Within r2SCAN meta-GGA, HfVMn in Imma is found to have a density of states within about 0.2 eV of the Fermi energy of 0.584 states/eV per atom.
eta-Cu2In in P63/mmc (in the Ni2In lattice) was studied in DFT (PBEsol), where its density of states within about 0.2 eV of the Fermi energy equals 0.171 states/eV per atom.
Sn4TiS2Se8 in P-3m1 (at a pressure of 6 GPa) was studied in PBE+D3(BJ), where its lattice parameter along the a axis equals 3.665 Å, its cell parameter along the c axis equals 27.52 Å, its density equals 6.322 g cm⁻³, its nearest-neighbor distance averaged over all atoms equals 2.619 Å and its mean bond length between the Ti site and its 6 nearest neighbours equals 2.560 Å.
Within r2SCAN meta-GGA, AgLiTa2S6 in Cmmm (at 3 GPa) is found to have a density of states within about 0.2 eV of the Fermi energy of 0.155 states/eV per atom.
AuInO2 in P3m1 was studied in MACE-MPA-0 (machine-learned potential) (remark: without LO-TO splitting), where its highest optical phonon frequency at Γ equals 344 cm-1.
Within DFT (PBE), Zr2Fe2AsI in R3m is found to have a lattice parameter along the a axis of 4.221 Å, a cell parameter along the c axis of 20.85 Å, a density of 7.680 g cm⁻³, a nearest-neighbor distance averaged over all atoms of 2.530 Å, a shortest As nearest-neighbour distance of 2.577 Å and a maximum first-shell As–neighbour separation r_max of 2.914 Å.
RbScSiO4 in P63 was studied in DFT-LDA, where its CBM effective mass equals 0.52 m_0.
Within PW91, D022-TiGa3 in I4/mmm (-3% uniaxial strain along [110]) is found to have a density of states within about 0.2 eV of the Fermi energy of 0.345 states/eV per atom and a mean Fermi velocity ⟨vF⟩ of 5.783 10⁵ m/s.